* TiMoN2 (P-3m1), +1.5% equibiaxial strain in (0001), other strain components zero: DFT (PBE) Fermi velocity averaged over the Fermi surface 3.195 10⁵ m/s, total energy per atom referenced to zero strain 9.322 meV atom⁻¹, average in-plane stress (tensile positive) 9.667 GPa
* Cu3Pb (P-6m2): PBEsol+D3 (remark: doubtful) Fermi velocity averaged over the Fermi surface 8.076 10⁵ m/s
* L12 Ni3Pd, moments aligned ferromagnetically: DFT (PBE) (remark: doubtful) Fermi velocity averaged over the Fermi surface 2.378 10⁵ m/s
* LiIr (P-6m2), applied [0001]–[11-20] shear of +2.25%: DFT (PBEsol) (remark: doubtful) Fermi velocity averaged over the Fermi surface 4.998 10⁵ m/s
* LiGa3 (Pm-3m), in the LiAl3 lattice: r2SCAN+D3(BJ)-ATM (remark: doubtful) Fermi velocity averaged over the Fermi surface 13.95 10⁵ m/s
* alpha-Al: PBE+rVV10L (remark: doubtful) Fermi velocity averaged over the Fermi surface 14.41 10⁵ m/s
* PbTiCSn (Pmm2): DFT (PBEsol) (remark: doubtful) Fermi velocity averaged over the Fermi surface 3.895 10⁵ m/s
* InAgCu2 (P-3m1): SCAN Fermi velocity averaged over the Fermi surface 9.941 10⁵ m/s
* P3Sb (Pm): DFT-LDA (remark: doubtful) Fermi velocity averaged over the Fermi surface 4.627 10⁵ m/s
* WMoN2 (P3m1), +2% biaxial strain in the (10-10) plane, other dimensions held: DFT (PBE) (remark: doubtful) Fermi velocity averaged over the Fermi surface 3.306 10⁵ m/s
* Heusler FeCo2In (Fm-3m), at 3 GPa: DFT (r2SCAN) Fermi velocity averaged over the Fermi surface 4.601 10⁵ m/s, maximum local spin moment 2.987 μB
* MnAu2 (I4/mmm): DFT (r2SCAN) (remark: doubtful) Fermi velocity averaged over the Fermi surface 8.538 10⁵ m/s
* LiRhPtBi (F-43m), 3 GPa: rSCAN Fermi velocity averaged over the Fermi surface 3.156 10⁵ m/s
* L12 Fe3Pd: DFT (PBE) (remark: doubtful) Fermi velocity averaged over the Fermi surface 2.975 10⁵ m/s
* AuNiPdGe (P3m1): DFT-LDA (remark: doubtful) Fermi velocity averaged over the Fermi surface 3.637 10⁵ m/s
* LiBi (P4/mmm): PBE+D3 Fermi velocity averaged over the Fermi surface 13.88 10⁵ m/s